Calculated properties

compound, space group, functional, result
Ag₂Co₂SnSe₅, No. 5, a study of an altermagnet's splitting in HSE06 (with r²SCAN's k-mesh correction), HSE06 mean altermagnetic band splitting 0.069 eV
CoTiCl₅, No. 12, r²SCAN+U, volume 24.1 Å^3/atom
KScBr₄, No. 59, DFT (r2SCAN), density ρ 3.31 g/cc; energy above the convex hull of competing phases 175 meV/atom; atomisation energy per atom 3.51 eV per atom
NaLuPd₂F₈, No. 97, r²SCAN+rVV10, volume 12.7 Å^3/atom